{"compound": "amorphous Ga-Zn oxide (Ga:Zn = 5:1)", "system": "Ga atom (neighbours O at 1.83, 1.84, 1.86 and 1.87 Å; nearest metal Ga at 2.88 Å; 2.1 Å from the defect) at an O vacancy (charge +2; the missing O was bonded to 4 Ga; nearest metals Ga at 2.0 Å, Ga at 2.1 Å, Ga at 2.3 Å, Ga at 2.4 Å and Ga at 3.6 Å)", "method": "r²SCAN ΔSCF", "remark": "not checked against measurements; a learned potential made the glass; without the cell's charged background, about 0.2 eV higher per unit of positive charge", "ΔBE(Ga 2p) relative to the Ga mean in the defect-free film [eV]": 0.58}